Simulation summary

Calculations on an Al_Si center in sinoite (Si₂N₂O) (charge +1, spin 1, about C1 symmetry, nucleus: Si with 1 O at 1.60 Å and 3 N at 1.70 to 1.77 Å, 1.77 Å from the atom with the most spin, mean of 2 alike) with r²SCAN on HSE06 geometries (remark: the isotropic part lacks core polarization) yield an isotropic HFCC of ²⁹Si of 11.0 MHz and an anisotropic ²⁹Si hyperfine constant b (A∥ = a + 2b) of -0.16 MHz.
With scalar-relativistic CCSD(T), we obtain for the Pt + Hg system (two neutral atoms in free space) (lowest electronic state found, head-on collision, by centre-of-mass energy) (remark: not checked against measurements; lacks spin-orbit coupling, which matters here) a r_min at 1 eV of 2.106 angstrom, a r_min at 3 eV of 1.991 angstrom, a r_min at 10 eV of 1.796 angstrom, a r_min at 30 eV of 1.571 angstrom and a r_min at 100 eV of 1.297 angstrom.
With r²SCAN + spin-orbit coupling, we obtain for PtBi2 [P31m] (r2SCAN structure) (remark: without dispersion, so weakly bound layers or chains may lie too far apart) a ballistic-limit conductance per cross-sectional area, current crossing the (0001) plane of 0.187 ×10¹⁵ S/m², a ballistic-limit conductance per cross-sectional area, current crossing the (10-10) plane of 0.168 ×10¹⁵ S/m², a ballistic-limit conductance per cross-sectional area, current crossing the (11-20) plane of 0.167 ×10¹⁵ S/m² and a ballistic-limit conductance per cross-sectional area, current crossing the (10-11) plane of 0.183 ×10¹⁵ S/m².
Calculations on the initial uptake of HfI4 after the inhibitor acetic acid (100 Pa; a full layer wherever it stays) on bare W(110) versus amorphous SiO2 with 4.1 OH per nm² (precursor at 10 Pa) with transition-state theory on r²SCAN+rVV10 (no better than guessing on published processes) (remark: this method missed its lab check on sticking probabilities; first steps on ideal surfaces, not a film's selectivity; one patch of a glass that a learned potential made; the reference surface relaxed to a lower form; the slab has a lower form; this approach missed its lab check on selectivity; uptake on SiO2 may be too high; uptake on W(110) may be too low) yield a log10[uptake rate on W(110) / uptake rate on SiO₂] at 150 °C of -49.3 and a log10[uptake rate on W(110) / uptake rate on SiO₂] at 250 °C of -40.9.
With rev-vdW-DF2//r²SCAN+rVV10, we obtain for the etch step (*O)2Si(CH3)2 + H2O(g) → (*O)Si(CH3)2(OH) + *OH (H2O breaking the Si-O back bond) on amorphous SiO2 with 4.1 Si-CH3 per nm² (at the Si that starts bonded to O at 1.64, O at 1.65, C at 1.84 and C at 1.85 Å, whose 1.64 Å bond breaks, 1.45 nm² cell) (remark: r2SCAN+rVV10 missed its lab check on barriers; a higher saddle may lie on the way; may include the release of crowding strain; one patch of a glass that a learned potential made; one site of one small amorphous model) an E_a (from the adsorbed state) of 1.43 eV, a transition-state energy relative to the separated reactants of 1.03 eV and a reverse activation barrier of 1.41 eV.
Calculations on a doubly H-occupied O vacancy in amorphous indium zinc oxide (In/Zn = 1/3) with HSE06 (relaxed in HSE06) (remark: a learned potential made the glass; not checked against measurements; in r2SCAN it would probably ionise first at some sites; a larger cell would probably lower r2SCAN's barrier at most sites) yield a σ over sites of the lowest single-step E_a (2 M–H → H₂, q = 0) of 0.41 eV.
With r2SCAN, we obtain for the C11b-MoSi₂(110)/B1-TaN(111) (3 atomic planes, Ta-terminated)/C11b-MoSi₂(110) stack (listed from the bottom up, matched at 3:7:3 surface cells, strained by up to 3.3%, each crystal's close-packed rows turned from the last one's by 19° then 19°) (remark: an idealized interface) a net QTAIM charge per unit area of the lower MoSi₂ of -3.6 e/nm², a σ_Bader(TaN) of 7.3 e/nm² and an upper-MoSi₂ net Bader charge per unit area of -3.7 e/nm².
With LAK ΔSCF on r²SCAN geometries, we obtain for a Ga atom (neighbours O at 1.86, 1.94, 2.02 and 2.07 Å; H at 1.61 Å; nearest metal Ga at 2.76 Å; 1.61 Å from the defect) at interstitial H (charge -1; as H on metal; nearest metals Ga at 1.6 Å, Zn at 1.7 Å, Ga at 3.1 Å, Ga at 3.1 Å and Ga at 3.1 Å) in a-InGaZnO₄ at a low density of 5.53 g/cm³ (remark: not checked against measurements; a learned potential made the glass; usually not the lowest form at this charge; without the cell's charged background, about 0.2 eV higher per unit of positive charge) a ΔE_B(Ga 2p) with respect to the pristine-film Ga average of -0.12 eV.
Calculations on YCu2Sn2 [P4/nmm] (r2SCAN structure) with r²SCAN + Boltzmann transport with a constant mean free path (remark: not checked against measurements) yield a transverse ordinary magnetoresistance Δρ/ρ_0 (three-axis mean, B × mean free path = 100 T·nm) of 4.5 %, a transverse ordinary magnetoresistance Δρ/ρ_0 (three-axis mean, B × mean free path = 1000 T·nm) of 73 %, a longitudinal orbital magnetoresistance Δρ/ρ at Bℓ = 100 T nm, averaged over three axes of 2.8 % and a longitudinal orbital magnetoresistance Δρ/ρ at Bℓ = 1000 T nm, averaged over three axes of 34 %.
With rev-vdW-DF2//r²SCAN+rVV10, we obtain for the reaction Al(hfac)* + Hhfac(g) → Al(hfac)2* + H* (on O) at a top Al atom (originally bonded to 3 O) on clean (0001)-oriented α-Al₂O₃ slab (1.37 nm² cell) (remark: not checked against measurements; crowded by its periodic images) a ligand-uptake reaction energy of -2.34 eV.
Calculations on an ordered monolayer of the phosphonic acid C12H27O3P (R-PO(OH)2 → RPO3* + H2, R = dodecyl) on unmodified tungsten (110) (3.54 molecules per nm², 1 per cell) with optB88-vdW on rev-vdW-DF2 geometries (remark: this kind of calculation missed its lab check; such changes were mostly too negative; noisy by about 0.05 eV) yield a work function difference (coated minus uncoated) of -1.57 eV.
With PBEsol (partly with r²SCAN force constants) + T-matrix and Boltzmann transport, we obtain for Mn on Mg's site in MgO [Fm-3m] (neutral, 5 unpaired electrons, 1e20 defects/cm³) (remark: the same calculation in r2SCAN missed its lab check; leaves out scattering by the defect's spin or reorientation) an average defect scattering rate of 2 THz phonons from mass contrast alone of 0.19 ns⁻¹, an average defect scattering rate of 3 THz phonons from mass contrast alone of 1.3 ns⁻¹, an average defect scattering rate of 4 THz phonons from mass contrast alone of 6.5 ns⁻¹, an average defect scattering rate of 6 THz phonons from mass contrast alone of 120 ns⁻¹, an average defect scattering rate of 8 THz phonons from mass contrast alone of 36 ns⁻¹ and an average defect scattering rate of 12 THz phonons from mass contrast alone of 17 ns⁻¹.
Calculations on the reaction Si-O + HBr → Si-Br + H-O of one molecule with one Si-O bond in porous OSG low-k dielectric (SiCOH) with Si:CH3 = 3:2 (represented by Si₂₇C₁₈O₄₅H₅₄) (at one 1.64 Å bond picked for a low transition state, with the attacked Si bonded to 3 O and 1 C, and the leaving O to 2 Si at an angle of 133° to the bond, before the molecule comes) with r²SCAN+rVV10 (remark: the glass is a bond-switching model) yield an atoms-in-molecules (AIM) charge on the Si undergoing attack of 3.16 e and a net Bader charge on the departing O of -1.64 e.
With r²SCAN+rVV10, we obtain for the reaction SiHCl3 → SiHCl2* + Cl* on clean p(2×2)-reconstructed Si₀.₅Ge₀.₅(100) surface with asymmetric dimers (1.22 nm² cell) (remark: one random arrangement of the alloy) a Si–Ge separation at the saddle point for the bond that forms of 2.96 angstrom, a Cl–Si separation at the saddle point for the bond that forms of 2.40 angstrom, a d_TS(Si–Cl) of the bond cleaved in the reaction of 2.18 angstrom, a lower bound on the magnitude of the imaginary vibrational frequency at the transition state of 80 cm⁻¹ and a zero-point energy correction to the transition-state energy relative to the separated reactants of 0.00 eV.
Calculations on decomposition of surface-bound SiI₂OH to SiI₂* and OH* on Ru/Si-terminated CsCl-type RuSi (110) with optB88-vdW//rev-vdW-DF2 (remark: not checked against measurements) yield a Δ_rE for separately adsorbed species of 1.02 eV.
Calculations on the reaction CH3* → CH2* + H* (decomposition of an adsorbed fragment; the group's H moves to a surface C atom that is two bonds from its site) at two neighbouring top atoms (C-CH3 and bare C) on otherwise H-covered diamond(111) (0.88 nm² cell) with HSE06-D3(BJ)//r²SCAN+rVV10 with a CCSD(T) cluster correction (remark: r2SCAN+rVV10 missed its lab check on barriers) yield a barrier height ΔE‡ of 1.32 eV and an activation energy of the backward reaction of 1.35 eV.
With r²SCAN + spin-orbit coupling + Boltzmann transport with a constant mean free path, we obtain for Ca₇Ni₄Sn₁₃ [#83] (r2SCAN structure) (remark: the same calculation in r2SCAN missed its lab check; so anisotropic that a polycrystal's value can lie far from the mean) a weak-field ordinary Hall coefficient at 295 K with the magnetic field along the a axis of 3.00 ×10⁻¹⁰ m³/C, a low-field ordinary Hall coeff. (295 K, B ∥ c, n-type negative) of 30.5 ×10⁻¹⁰ m³/C and an ordinary Hall coefficient R_0 in the weak-field limit at 295 K, averaged over directions (negative for electron-like carriers) of 12.2 ×10⁻¹⁰ m³/C.
Calculations on CH₃C(C)C(CH)O* → CH₃C(C)CO* + CH* on Ru(0001) with rev-vdW-DF2 (remark: not checked against measurements) yield a Δ_rE for separately adsorbed species of -0.62 eV.
With LAK + Boltzmann transport with a constant mean free path, we obtain for WC-type MoC (r2SCAN structure) (remark: not checked against measurements) a transverse ordinary magnetoresistance Δρ/ρ_0 (three-axis mean, B × mean free path = 100 T·nm) of 0.39 %, a transverse ordinary magnetoresistance Δρ/ρ_0 (three-axis mean, B × mean free path = 1000 T·nm) of 26 %, a longitudinal orbital magnetoresistance Δρ/ρ at Bℓ = 100 T nm, averaged over three axes of 0.020 % and a longitudinal orbital magnetoresistance Δρ/ρ at Bℓ = 1000 T nm, averaged over three axes of 0.62 %.
With r²SCAN with HSE06 band edges, we obtain for an Au_Zr center in monoclinic ZrO₂ [#14] a maximum stable charge state of 1 e and a minimum stable charge state of -3 e.
With r2SCAN, we obtain for scandium-doped Hf₀.₅Zr₀.₅O₂, antipolar orthorhombic phase (Pbca), 6.25% of cation sites doped, 1.56% of oxygen sites vacant as compensation (clamped to the polar phase's (111) plane at -3% biaxial strain, in its own lowest orientation, one quasi-random Hf15Zr15Sc2O63 cell) (remark: not checked against measurements) a calculated band-gap energy (counting any defect levels) of 3.9 eV.
Calculations on the gas-phase reaction ZrCl3(SH) → ZrCl3 + SH with ωB97M(2)//PBE0-D3(BJ) (remark: not checked against measurements) yield a bond dissociation energy at 298 K (as an enthalpy) of 359.8 kJ/mol.
With DLPNO-CCSD(T)/CBS//B3LYP-D4 plus ωB97M-V/SMD solvation, we obtain for the hydrolytic cleavage by H₃O⁺(aq) of the Si–O bond in Si(OH)F₂-OH (3 further explicit waters, etchant at 1 mol/L, associative path) (remark: this method missed its lab check; probably too high, as the hydronium must stay beside the bond) a free energy of the pre-reaction complex with respect to the isolated reactants at 25 °C of 30.1 kJ/mol, a free energy of the Si–O bond-forming transition state TS1 relative to the isolated reactants at 25 °C of 63.5 kJ/mol, a free energy of intermediate 1 (adduct) at 25 °C with respect to the separated reactants of 58.1 kJ/mol, a ΔG of the second intermediate vs. separated reactants (adduct, 25 °C) of 60.7 kJ/mol, a ΔG(INT3, adduct) vs. separated reactants at 25 °C of 58.5 kJ/mol and a TS4 Gibbs energy ΔG referenced to the separate reactants at 25 °C (Si–O bond rupture) of 61.1 kJ/mol.
Calculations on a Co_Si center in CoSi [#198] with r2SCAN yield a point-defect relaxation volume from a 128-site supercell calculation of 2.7 Å3, a Bader net charge of the cobalt atom in the antisite defect of 0.22 e and a magnetic moment of the cobalt antisite defect atom of 1.90 Bohr magnetons.